Calculated properties

When the gas-phase dissociative electron attachment e⁻ + Co(CO)2(NO)(NCMe) → Co(CO)2(NCMe) + NO⁻ (NCMe: acetonitrile) is calculated with r²SCAN-D4//ωB97X-D3(BJ) (remark: not checked against measurements), the reaction threshold energy from thermochemistry at 0 K is 1.88 eV.